At the PBEsol+D3(BJ) level, the Te₅Se(100) surface (P2) (17.4 Å film) shows a computed smallest direct gap of 0.537 eV.